Calculated properties

Q: What does HSE06 on r²SCAN geometries give for an O atom (bonded to 2 In and 2 Ga at 1.86 to 2.62 Å) in amorphous In-Ga-Zn oxide (In:Ga:Zn = 2:3:1) (defect-free, quenched sample 3) (remark: such values missed their lab check; a learned potential made the glass)?
A: The nuclear quadrupole coupling constant C_Q of ¹⁷O is -3.01 MHz.

Task: estimate the r²SCAN on HSE06 geometries result for the Mg–Zn complex (Mg<sub>Ga</sub>–Zn<sub>Ga</sub>) in zinc-blende gallium phosphide (charge state -1, total spin 1/2, point group approx. Cs) (remark: probably depends on the cell's size).
Answer: net spin magnetization summed over all Ga sites 0.05 electrons, net spin magnetization summed over all Mg sites 0.03 electrons, net spin magnetization summed over all P sites 0.89 electrons and net spin magnetization summed over all Zn sites 0.03 electrons

Task: estimate the DD-PBE0 on HSE06 geometries result for a Mg substitutional (Mg<sub>Ge</sub>) in alpha-germanium (at the measured lattice, charge -1, spin 1/2, about Cs symmetry, nucleus: Ge with 3 Ge at 2.42 Å and 1 Mg at 2.57 Å, with the most spin) (remark: not fully relaxed; probably depends on the cell's size; sensitive to the k-mesh).
Answer: integrated spin magnetization in the atom's Voronoi volume 0.148 electrons

Task: estimate the r²SCAN with HSE06 band edges result for Ag at an interstitial site (Ag<sub>i</sub>) in ceria (cerium dioxide) (Fm-3m) (remark: a lower state may be missing; less sure for a partly filled d or f shell; r2SCAN misplaces the host's 4f levels; the host's gap may be too narrow).
Answer: (2+/3+) level relative to the valence band maximum 0.71 eV, (2+/3+) level's depth below the conduction band minimum 2.91 eV, (+/2+) level relative to the valence band maximum 0.98 eV and (+/2+) level's depth below the conduction band minimum 2.65 eV

Task: estimate the harmonic transition-state theory on optB88-vdW//rev-vdW-DF2 result for the elementary step HCl* → Cl* + H* on the Si-terminated IrSi(011) surface in the b < a < c axis setting, bearing 12.7 pre-adsorbed F per nm² (A = 1.57 nm²) (remark: the same calculation in rev-vdW-DF2 missed its lab check on clean surfaces' barriers; the layer has a lower arrangement that the search missed; the surface itself rearranges; counts from the reactant's rearranged layer; the search may have missed a lower arrangement of the layer; may include a further rebuilding of the surface; the layer is metastable; any barrier to entering the layer is left out; only an estimate, as no saddle converged).
Answer: log10 γ (reaction probability per gas-phase collision with the surface, no blocking by the layer, 300 °C) -2.6

Q: What does hybrid DFT (HSE06) give for Os on Mg's site in MgO (Fm-3m) (charge +1, spin 1/2, about D4h symmetry, nucleus: Os with 6 O at 2.07 to 2.14 Å, part of the defect and with the most spin)?
A: The integrated spin magnetization in the atom's Voronoi volume is 0.783 electrons, the s-orbital spin population in the atom's PAW sphere is 0.038 electrons, the atomic p spin population ρ<sub>p</sub> (PAW sphere) is 0.005 electrons, the d-orbital spin population in the atom's PAW sphere is 0.769 electrons and the N<sub>f</sub>↑ − N<sub>f</sub>↓ in the atom's PAW sphere is -0.003 electrons.

Q: What does optB86b-vdW on r²SCAN geometries give for Ir migration by the vacancy mechanism in TiC (Fm-3m) (on C's site, paired with a vacancy of C) (remark: the same calculation in r2SCAN missed its lab check)?
A: The E<sub>a</sub> for diffusion at constant c<sub>v</sub> is 1.98 eV.

Task: estimate the DFT (r2SCAN) result for an O atom (neighbours Ga at 1.89 Å (which has 4 O), Zn at 1.94 Å (4 O), Zn at 2.05 Å (4 O), Zn at 2.16 Å (4 O); 2.61 Å from the defect) at interstitial H (charge -1; as H on metal; nearest metals Zn at 1.7 Å, Zn at 2.0 Å, Zn at 2.4 Å, Zn at 2.5 Å and Zn at 2.9 Å) in gallium zinc oxide (amorphous, 1 Ga per 5 Zn) (remark: not checked against measurements; a learned potential made the glass; usually not the lowest form at this charge; without the cell's charged background, about 0.2 eV higher per unit of positive charge; with the core hole its sign may differ).
Answer: initial-state chemical shift of the O 1s binding energy from its mean in the defect-free film -0.13 eV and change in the atom's initial-state O 1s binding energy on introducing the defect -0.32 eV

Task: estimate the DFT (r2SCAN) result for a Zn atom (bonded to 4 O; 3.15 Å from the defect) at an O vacancy (charge 0; the missing O was bonded to 4 Zn; nearest metals Zn at 1.6 Å, Zn at 1.8 Å, Zn at 1.8 Å, Zn at 2.9 Å and Zn at 3.1 Å) in a-InGaZnO (In:Ga:Zn = 1:3:6) (remark: such values missed their lab check; a learned potential made the glass).
Answer: ⁶⁷Zn quadrupolar coupling constant C_Q 18.3 MHz and EFG asymmetry parameter η 0.23

Q: What does r²SCAN with a full core hole give for an O atom (neighbours Zn at 2.05 Å (which has 4 O), Zn at 2.06 Å (4 O), In at 2.14 Å (6 O), In at 2.16 Å (6 O)) in a-InGaZnO (In:Ga:Zn = 2:1:3) (pristine, quenched model 4, 1 eV broadening, energies calibrated against the measured ZnO peak) (remark: not checked against measurements; a learned potential made the glass)?
A: The O K-edge σ<sub>abs</sub> at peak 1 of 3 is 1.03 Mb, the O K-edge XANES peak height (absolute cross section, 2nd of 3 peaks) is 0.91 Mb and the O K-edge absorption cross section at the 3rd of 3 peaks is 0.50 Mb.

Task: estimate the HSE06 ΔSCF result for an added S atom (bonded to 3 O at 1.48 to 1.61 Å; 1.1 Å into the amorphous In3GaZn2O8 from the interface) at an O vacancy with added S (charge +6; 1.1 Å into the amorphous In3GaZn2O8 from the interface) in a stack of a-Al<sub>2</sub>O<sub>3</sub>/a-In<sub>3</sub>GaZn<sub>2</sub>O<sub>8</sub> stack (remark: atoms' shifts narrowly missed their lab check; one small model of the interface; includes a wider rearrangement of the stack; an unsure alignment; atoms move off their sites; the passivant doesn't stay bonded at the defect).
Answer: S 2p3/2 core-electron binding energy (CEBE) relative to E<sub>v</sub> of amorphous In<sub>3</sub>GaZn<sub>2</sub>O<sub>8</sub>, after one-point calibration to experiment 167.77 eV

Q: What does HSE06+rVV10 on r²SCAN+rVV10 geometries give for InSe monolayer, free-standing, with one top-side Se point vacancy and one Re atom (remark: not checked against measurements; assumes that the spin changes freely; leaving the opening costs more)?
A: The penetration barrier through the sheet from the most stable site is 3.84 eV.

Task: estimate the transition-state theory on r²SCAN+rVV10 result for a single Mn adatom at a close-packed step of Ir(100) (remark: this method missed its lab check on barriers).
Answer: per-path rate constant for interlayer hopping down the step at 25 °C 7.2e-07 s⁻¹, per-path rate constant for interlayer hopping down the step at 100 °C 0.0042 s⁻¹, per-path rate constant for interlayer hopping down the step at 250 °C 84 s⁻¹ and per-path rate constant for interlayer hopping down the step at 400 °C 20000 s⁻¹

Q: What does PBEsol on rescaled r²SCAN geometries give for an additional O atom in a-Ni<sub>50</sub>Ta<sub>50</sub> (single model, transition state limiting the easiest long-range path, neighbours Ni (1.87 Å), Ta (2.01 Å), Ta (2.05 Å), Ta (2.12 Å), ZPE not included) (remark: not checked against measurements; for H in metallic glasses such barriers are mostly above the measured ones; a learned potential made the glass)?
A: The per-atom activation energy of the permeation coefficient with spin-triplet O<sub>2</sub> gas as the reference is -1.84 eV.

Q: What does DFT (r2SCAN) give for barium zirconate (BaZrO<sub>3</sub>) (Pm-3m) (cubic perovskite, uniaxial tensile stress along [111], all other stress components zero) (remark: past the first instability in r2SCAN)?
A: The energy relative to the unstrained structure at 37.5% tensile strain is 969.4 meV/atom, the energy relative to the unstrained structure at 40% tensile strain is 1074.6 meV/atom, the energy relative to the unstrained structure at 42.5% tensile strain is 1181.9 meV/atom, the energy relative to the unstrained structure at 45% tensile strain is 1291.1 meV/atom, the energy relative to the unstrained structure at 47.5% tensile strain is 1401.6 meV/atom and the energy relative to the unstrained structure at 50% tensile strain is 1512.9 meV/atom.

Q: What does optB88-vdW//rev-vdW-DF2 give for the reaction CCHCHCHC* → CHCHCHC* + C* on Al/Cu-terminated θ-CuAl2(101) (remark: the same calculation in rev-vdW-DF2 missed its lab check; the surface itself rearranges)?
A: The activation energy (E<sub>a</sub>) relative to the adsorbed reactant state is 1.20 eV.

Task: estimate the RPBE//rev-vdW-DF2 result for the reaction SiHCl3* → SiHCl2* + Cl* on Ru/Si-terminated CsCl-type RuSi(110) precovered with 12.3 O per nm² (0.97 nm² cell) (remark: the layer has a lower arrangement that the search missed; the barrier may be too high, as the path starts above the reactants' lowest state; the surface itself rearranges; counts from the reactant's rearranged layer; the top may be too high, as its layer is in a higher form than the reactant's; the search may have missed a lower arrangement of the layer; may include a further rebuilding of the surface; the clean surface's value is doubtful; it binds differently on the clean surface).
Answer: E<sub>TS</sub>(covered) − E<sub>TS</sub>(clean), both relative to the gas phase 2.47 eV

Q: What does DFT (r2SCAN) give for a Zn atom (bonded to 4 O at 1.90 to 2.02 Å) (the lower in coupling of 2 such) in indium zinc oxide (amorphous, 2 In per 1 Zn) (defect-free quenched configuration #8) (remark: such values missed their lab check; a learned potential made the glass; the sign means little, as η is near 1)?
A: The ⁶⁷Zn quadrupolar coupling constant C_Q is -19.7 MHz and the EFG asymmetry parameter η is 0.97.

Q: What does r²SCAN+rVV10 give for the reaction PH3(g) + Cl* → PH2* + HCl(g) (exchange with a surface group; the molecule's H atom bonds to the surface group's Cl atom, and the rest of the molecule stays on the surface) at a surface Ga atom on otherwise clean GaAs(111)A (2×2) (co-adsorbed H on an adjacent As, slab supercell with 1.66 nm² surface area per side) (remark: the saddle may be that of another motion)?
A: The ΔE<sub>ZPE</sub> of the intrinsic activation barrier (adsorbed state → TS) is -0.09 eV and the difference in zero-point energy between the transition state and the separated reactants is -0.02 eV.

Q: What does hybrid DFT (HSE06) give for Zn at an interstitial site (Zn<sub>i</sub>) in wurtzite beryllium oxide (in the most stable geometry along its diffusion pathway) (remark: a rival form or path lies close; not checked against measurements)?
A: The algebraically smallest eigenvalue of P<sub>ij</sub>, the elastic dipole tensor, in the 0 charge state (positive if the crystal expands) is 20.9 eV, the P<sub>2</sub> (q = 0), elastic dipole tensor eigenvalue with P<sub>1</sub> ≤ P<sub>2</sub> ≤ P<sub>3</sub> (positive for expansion) is 25.1 eV and the P<sub>1</sub> in the 0 charge state (elastic dipole principal values ordered P<sub>1</sub> ≥ P<sub>2</sub> ≥ P<sub>3</sub>, positive for dilatation of the crystal) is 44.0 eV.

Task: estimate the DD-PBE0 result for diffusion of the B interstitial or interstitialcy along the Σ3 (112)[1-10] symmetric tilt grain boundary in diamond-cubic Si (charge state 0) (remark: not checked against measurements).
Answer: migration energy barrier in the [1-10] direction 1.12 eV and migration energy barrier in the [11-1] direction 1.42 eV

Q: What does DFT (PBEsol) give for monolayer NbOI<sub>2</sub> in the NbOI<sub>2</sub>-type structure (at +4% strain along the metal-oxygen chain axis with the other axis held, in a form with the cell's two metals shifted opposite ways, on the polar form's lattice) (remark: not checked against measurements)?
A: The energy relative to the polar phase is 13.09 meV per 8-atom cell.

Task: estimate the DFT (r2SCAN) result for an O atom (bonded to 3 In; 3.70 Å from the defect) at interstitial H (charge -1; as H on metal; nearest metals In at 1.9 Å, In at 2.1 Å, Ga at 2.3 Å, Ga at 2.6 Å and In at 2.8 Å) in amorphous In-Ga-Zn oxide (In:Ga:Zn = 10:1:1) (remark: not checked against measurements; a learned potential made the glass; usually not the lowest form at this charge; without the cell's charged background, about 0.2 eV higher per unit of positive charge; with the core hole its sign may differ).
Answer: initial-state chemical shift of the O 1s binding energy from its mean in the defect-free film -0.01 eV and change in the atom's initial-state O 1s binding energy on introducing the defect -0.03 eV

Task: estimate the PBEsol on r²SCAN geometries result for Zr incorporated on the Nb sublattice (Zr<sub>Nb</sub>) in Nb<sub>4</sub>N<sub>3</sub> (I4/mmm) (most stable of the symmetry-inequivalent sites) (remark: not checked against measurements).
Answer: defect formation energy of dissolved Zr, chemical potentials fixed by bulk Zr and bulk Nb -1.05 eV

Task: estimate the DFT (r2SCAN) result for boron arsenide (BAs) (F-43m) (uniaxial tension along [111] superimposed on a constant hydrostatic tensile stress of 2 GPa, other stress components relaxed, stress and strain relative to the hydrostatic state).
Answer: true stress in tension at 1% strain 3.21 GPa, true stress in tension at 2.5% strain 7.69 GPa, true stress in tension at 5% strain 14.2 GPa, true stress in tension at 7.5% strain 19.5 GPa, true stress in tension at 10% strain 23.3 GPa and true stress in tension at 12.5% strain 25.6 GPa

Task: estimate the transition-state theory on r²SCAN+rVV10 with PBEsol's prefactor result for a single Bi adatom at a close-packed step of V(110) (remark: this method missed its lab check on barriers; the search for paths was incomplete; the adatom is metastable, as it's lower once it enters or rearranges the surface; the prefactor is assumed, and may be tenfold off).
Answer: rate constant k(25 °C) per path for descent of the step by the exchange mechanism 4.3e+07 s⁻¹, rate constant k(100 °C) per path for descent of the step by the exchange mechanism 3.2e+08 s⁻¹, rate constant k(250 °C) per path for descent of the step by the exchange mechanism 3.1e+09 s⁻¹ and rate constant k(400 °C) per path for descent of the step by the exchange mechanism 1.1e+10 s⁻¹

Q: What does HSE06 on r²SCAN geometries give for a Zn atom (bonded to 4 O at 1.92 to 2.05 Å) in amorphous In-Zn oxide (In:Zn = 1:3) (defect-free, quenched sample 6) (remark: such values missed their lab check; a learned potential made the glass)?
A: The ⁶⁷Zn quadrupolar coupling constant C_Q is -18.1 MHz.

Q: What does G0W0@ωB97X-D3(BJ)//ωB97X-D3(BJ) give for gaseous MoCpCl (name: chloro(cyclopentadienyl)molybdenum) (remark: not checked against measurements)?
A: The IE of occupied level 1, numbered from the top with degenerate levels merged is 6.6 eV, the IE of occupied level 2, numbered from the top with degenerate levels merged is 7.4 eV, the IE of occupied level 3, numbered from the top with degenerate levels merged is 7.5 eV, the IE of occupied level 4, numbered from the top with degenerate levels merged is 7.7 eV, the IE of occupied level 5, numbered from the top with degenerate levels merged is 10.0 eV and the IE of occupied level 6, numbered from the top with degenerate levels merged is 11.3 eV.

Task: estimate the r²SCAN+rVV10 result for polar orthorhombic (Pca21) Hf0.5Zr0.5O2 with Lu on 6.25% of the cation sites and compensating vacancies on 1.56% of the O sites ((111) film at +2% biaxial strain, one quasi-random Hf15Zr15Lu2O63 cell, uniform polarization reversal with oxygen crossing the cation planes, through Pbcm).
Answer: mean anion displacement relative to the cations 0.754 angstrom and anion effective charge Z<sub>eff</sub> averaged over its displacement -2.02 e

Task: estimate the TASK on r²SCAN geometries result for wurtzite-phase CdSe (P6_3mc) with an Br concentration of 2.4×10²⁰ cm⁻³ (1.39% of the Se sites) (periodic impurity array (q = 0), undoped r2SCAN+rVV10 latt. params., w/o SOC) (remark: not checked against measurements).
Answer: doped-to-undoped band velocity ratio at the Fermi surface, corrected for supercell band folding 0.99, Bloch character of the unfolded band at the Fermi energy 99 %, Br band character at E<sub>F</sub> 0.5 % and Fermi-surface band character from the original atom on the dopant site, before substitution 0.6 %

Task: estimate the rev-vdW-DF2 result for the band of the Ga-O stretch of OH bonded to Ga (one mode per cell) at the reacting site before the step O-SiH3* + H2O → O-SiH2(OH)* + H2 (earlier: SiH3(NiPr2) binds at O-H and loses NiPr2 as HNiPr2) on amorphous InGaZnO<sub>4</sub> with a surface OH density of 6.9 nm⁻² (simulation cell of 1.2 nm²) (remark: not checked against measurements; one small patch, and a learned potential made the glass).
Answer: out-of-plane IR intensity per cell 9.8 km/mol

Q: What does DFT (PBEsol) give for planar-constrained hexagonal h-ZnS with 50% of the cations replaced by Mg (cell and ions relaxed to zero stress, single Zn<sub>24</sub>Mg<sub>24</sub>S<sub>48</sub> SQS cell) (remark: not checked against measurements)?
A: The unit-cell edge length a is 4.120 angstrom and the cell parameter c is 5.430 angstrom.